DFT results

- hydroxylated α-cristobalite SiO₂(101) with 4.9 single silanols per nm², reaction O-H* + V(NEtMe)4 → O-V(NEtMe)3* + HNEtMe (first ligand exchange), 1.63 nm² surface cell: rev-vdW-DF2//r2SCAN+rVV10 (remark: not checked against measurements; other bonds change too) energy of reaction between isolated reactants and isolated products -1.22 eV, reaction energy excluding product desorption (separated reactants to adsorbed products) -1.76 eV, product desorption energy 0.54 eV
- interstitial Ca in amorphous Si₂N₂O, charge state 0, averaged over the lowest-energy site in each cell: r2SCAN+rVV10 on r2SCAN geometries (remark: not checked against measurements; a learned potential made the glass; the guest binds to a flaw of the glass in some cells; the glass settled further in some cells) incorporation energy with respect to bulk Ca -2.70 eV, solution energy relative to a free Ca atom -4.94 eV
- Ga vacancy near the pseudomorphic Al₀.₅Ga₀.₅N/GaN(0001) interface, GaN (0001̄) N-face against Al₀.₅Ga₀.₅N, interface 2, 4.2 Å into GaN, site bonded to 4 N: HISS (remark: one site in one model; a metastable level in HSE06; a broken-symmetry spin state; the same calculation in HSE06 missed its lab check) thermodynamic charge-state transition energy (+1/0) from the valence band top of GaN 1.25 eV
- monoclinic HfO₂(1̄11) hydroxylated to 2.3 bridged and 2.3 terminal OH groups/nm², O atom (in C5O5W; bonded to C; O-C 1.15 Å) of the adsorbed product of the step W(CO)6 → W(CO)5* + CO, surface coverage 0.76 nm⁻²: r2SCAN+rVV10 (remark: the product may have lower forms) height above the topmost non-hydrogen atom of the adsorbate-free surface 4.3 angstrom
- oxygen vacancy (V_O) close to the interface of SnO(001) with amorphous Al₂O₃, 4.9 Å from interface 2 in a-Al₂O₃, coordinated by 3 Al: r2SCAN+rVV10 (remark: one site in one model; one charge is only metastable; the same calculation in HSE06 missed its lab check) thermodynamic charge-state transition energy (+1/0) from the valence band top of SnO -0.45 eV
- amorphous Ga-Zn-O with Ga:Zn = 1:1, O atom (bonded to 2 Ga and 1 Zn; 1.61 Å from the defect) at interstitial H (charge -1; as a hydroxyl; nearest metals Zn at 2.2 Å, Zn at 2.4 Å, Ga at 2.5 Å, Ga at 3.0 Å and Ga at 3.0 Å): r2SCAN (remark: not checked against measurements; a learned potential made the glass; metals trap two of the electrons; includes a lasting rearrangement of the glass; without the cell's charged background, about 0.2 eV higher per unit of positive charge; with the core hole its sign may differ) initial-state O 1s core-level binding energy shift relative to the O average in the defect-free film -0.23 eV, O 1s BE shift (initial state only, same atom, defective minus pristine) 0.30 eV
- the aqueous equilibrium [TaO(OH)4(H2O)]⁻ + C6H6O3 ⇌ [TaO(C6H5O3)(OH)3]⁻ + 2 H2O, ligand, in any protonation state: maltolate: ωB97M-V/SMD//B3LYP-D4 with 12 explicit outer waters (remark: not checked against measurements, and ωB97M-V/SMD's mean absolute error on binding constants is 2.5 log units) log10 equilibrium constant (25 °C) 7.9, standard Gibbs free energy change for the reaction at 25 °C -45.0 kJ/mol
- WN (Pm3̄m, #221), B interstitial (Bᵢ), p(B₂H₆) = p(H₂) = 1 bar, assuming no compound formation: r2SCAN+rVV10 on rescaled r2SCAN geometries (remark: not checked against measurements; beyond the dilute limit, so only a formal value) log10 of the boron solubility (atoms per host atom) at 100 °C 9.9, log10 of the boron solubility (atoms per host atom) at 400 °C 7.3, log10 of the boron solubility (atoms per host atom) at 800 °C 6.2
- protonolysis reaction GeH₃F(g) + HF(g) → GeH₂F₂(g) + H₂(g): ωB97M-V//ωB97X-D3(BJ) ΔrH(298 K) -60.3 kJ/mol, free enthalpy of reaction ΔrG at 100 °C and 1 bar -53.8 kJ/mol, free enthalpy of reaction ΔrG at 200 °C and 1 bar -52.3 kJ/mol, free enthalpy of reaction ΔrG at 300 °C and 1 bar -51.1 kJ/mol, free enthalpy of reaction ΔrG at 400 °C and 1 bar -49.9 kJ/mol
- Si₀.₅Ge₀.₅(100)(2×1) surface with one chlorine atom bonded to each end of every dimer, F atom (bonded to Si of the surface) of reacted XeF2 (split into Xe (with no bond to the surface), F (on Ge and Si) and F (on Si)), surface coverage 0.82 nm⁻²: HSE06 ΔSCF on r2SCAN+rVV10 geometries (remark: its lab check passed, but had no case like this; one random arrangement of the alloy; other products may be lower) F 1s core ionization energy (relative to the vacuum level of the surface with no adsorbate, calibrated using one experimental peak) 690.66 eV
- amorphous InGaZnO_x (In/Ga/Zn molar ratio 3/2/1), Ga atom (bonded to 4 O; 3.14 Å from the defect) at an O vacancy holding one H (charge -1; as H on metal; the missing O was bonded to 2 In, 1 Ga and 1 Zn; nearest metals Ga at 1.6 Å, In at 2.1 Å, In at 2.2 Å, Zn at 2.9 Å and Zn at 3.0 Å): HSE06 on r2SCAN geometries (remark: such values missed their lab check; a learned potential made the glass; it may ionize in a larger cell; metals trap two of the electrons, and in HSE06 such forms are almost never as stable as charge +1) gallium-71 quadrupolar coupling C_Q 15.9 MHz
- free-standing (001) slab of monoclinic (P21/c) Hf₀.₅Zr₀.₅O₂ with 6 cation layers, 2×1 cell with Hf and Zr in alternating planes, unpassivated surfaces, 1 Ba replacing Hf and 1 O vacancy per 53-Å² cell, dopants in the outer cation layer at the side with the lower vacuum level before doping: r2SCAN+rVV10 (remark: not checked against measurements; includes a lasting rearrangement of the host) mean Ba ECoN 4.2, avg. bond length (Ba) 2.597 angstrom, mean Ba Bader charge 1.60 e, shortest Ba–vacancy distance d(Ba–V_O) 2.54 angstrom, average change in the vectors between bonded atoms far from any dopant 0.02 angstrom
- Nb4/Ti(0001), unreacted on the surface: PBEsol (remark: the same calculation in r2SCAN+rVV10 missed its lab check; the program warned about an electronic state; the slab's magnetism may be an artefact) heaped or upright minus flat-lying energy difference 1.44 eV
- 6-cation-layer unsupported (101) slab of anatase TiO₂ (space group I41/amd), 1 Si (on Ti) per 39 Å² 2×1 cell, clean faces, dopants at the film centre: one-shot HSE06 on r2SCAN+rVV10 orbitals and geometries (remark: not checked against measurements; one-shot gaps come out too wide in this compound; the k-mesh can miss a band edge) mean of the top- and bottom-surface EAs 4.17 eV, calculated band-gap energy (counting any surface states) 4.14 eV
- hexagonal BN, Be-Si pair (BeB–SiB), at the measured lattice, charge +1, spin 1/2, about C1 symmetry, nucleus: B with 3 N at 1.43 to 1.45 Å, 1.45 Å from the atom with the most spin: DD-PBE0 on HSE06 geometries ¹¹B isotropic HFCC -20.3 MHz, A_dip(¹¹B) (A∥ = A_iso + 2A_dip) 3.26 MHz, nuclear quadrupole coupling constant of ¹¹B 3.69 MHz, Voronoi atomic spin population ρ -0.018 electrons
- Mn at the Σ11 (332)[1-10] symmetric tilt grain boundary in bcc Mo, substituting for Mo, 4.3 solute atoms per nm²: r2SCAN + Landauer transport (remark: this method missed its lab check on pure metals' clean boundaries; what a magnetic solute adds depends strongly on the functional; the functionals differ on the solute's moment; may not be converged) spin-up RA product 1.73 fΩ m², RA of the spin-down channel alone 1.64 fΩ m²